r2SCAN+rVV10 predicts that Mg_2/F-TiN(111) (full F layer on the next N sites) (no chemical reaction with the support) (remark: this method missed its lab check; an idealized termination) has a flat-lying to heaped or upright conversion energy of -0.07 eV. transition-state theory with Eckart tunneling on ωB97M-V//ωB97X-D3(BJ) predicts that the gas-phase addition Nb((CH3)3CN)(N(CH3)2)3 + CH3OH → Nb((CH3)3CNH)(N(CH3)2)3(CH3O) (remark: not checked against measurements; may be far slower at low pressure) has a log10(k_∞/cm³ molecule⁻¹ s⁻¹) at 100 °C of -17.3, a log10(k_∞/cm³ molecule⁻¹ s⁻¹) at 200 °C of -16.8, a log10(k_∞/cm³ molecule⁻¹ s⁻¹) at 300 °C of -16.4 and a log10(k_∞/cm³ molecule⁻¹ s⁻¹) at 400 °C of -16.1. r2SCAN+rVV10//rev-vdW-DF2 predicts that the surface step Zr(CH3)I3* + H* → ZrI3* + CH4* on the Al-terminated (110) surface of D0_23 ZrAl3 (remark: this method puts whole depositions too far uphill) has an energy of reaction with all species adsorbed separately of 0.28 eV. RPBE ΔSCF on r2SCAN+rVV10 geometries gives a C atom (in C12H30N4W; bonded to 3 H and C; one of 6 alike) of reacted W(NtBu)2(NMe2)2 (split into C10H24N3W (on N and Ta) and C2H6N (on Ta)) on clean, distorted cubic TaN(100) surface (surface concentration Γ = 0.65 nm⁻²) (remark: not checked against measurements; the thin slab distorts; the surface is metastable, as it has a lower form; the slab is probably too thin, so it may be 0.4 eV off; other products may be lower; the hole is probably overscreened in this small cell) a core-level C 1s binding-energy shift (relative to C bonded to 3 H and C in gaseous W(NtBu)2(NMe2)2, after adding the adsorbate-free surface's work function) of -1.20 eV.